Within HSE06 ΔSCF on r2SCAN+rVV10 geometries, a surface Hf atom (bonded to 6 O, and to O of the adsorbate; 3.3 Å below the adsorbate-free surface's top heavy atom) beside intact adsorbed Co(CO)3(NO) on am-HfO2 with a surface OH concentration of 6.7 per nm² (coverage 0.84 per nm²) (remark: its lab check passed, but had no case like this; one small patch, and a learned potential made the glass; its calibration, in a metal, may not carry over; less sure, as electrons probably drifted into a level that the hole pulls down; less sure for a transition metal in a compound) is found to have an E_B(Hf 4f7/2) (adsorbate-free surface E_vac = 0, calibrated to one experimental line) of 20.83 eV.